## YCrMoO6 (P-31c)
r²SCAN+U results
pressure coefficient of the band gap dE_g/dP: -9.5 meV/GPa
calculated volume deformation potential of the band gap aV: 1.50 eV
calculated derivative of the smallest direct gap with respect to ln V: 1.86 eV
d ln M/d ln V: 0.10
bulk modulus −V(∂P/∂V): 159 GPa

## Pd2SbTe (P-6m2)
r2SCAN results
imaginary part of the dielectric constant due to interband transitions at 3 eV: 7.2
imaginary part of the dielectric constant due to interband transitions at 5 eV: 7.9

## RaCrF6 (C2/m)
r²SCAN+U results
E_VBM − E_VBM(opposite spin): 1.27 eV
opposite-spin CBM relative to the overall CBM: 1.49 eV

## WNi2Cu (P4/mmm)
r2SCAN results
average volume of tungsten atoms by Bader partitioning: 13.9 Å³
average volume of nickel atoms by Bader partitioning: 11.4 Å³
average volume of copper atoms by Bader partitioning: 11.2 Å³